DFT results

Calculations on a free-standing 2D crystal of TiS₂ with r²SCAN yield a calculated band gap E_g of 0.33 eV.
With HSE06@PBE, we obtain for LaYO3 in P3m1 (+1.5% biaxial strain in the (10-10) plane) a calculated band gap E_g of 5.93 eV.